DFT results

| Compound | System | Theory | Remark | Reaction energy (each species adsorbed separately) [eV] |
|---|---|---|---|---|
| NH2NH* dissociation to NHNH* + H* on F/Ru(0001) with 9.8 F atoms/nm² | cell cross-section 1.02 nm^2 | optB88-vdW//rev-vdW-DF2 | not checked against measurements | 1.03 |
| Al(CH3)2F* dissociation to Al(CH3)2* + F* at the (110) surface of molybdenum | - | r2SCAN+rVV10//rev-vdW-DF2 | this method puts whole depositions too far uphill; a pose with a barely broken bond is lower | 0.38 |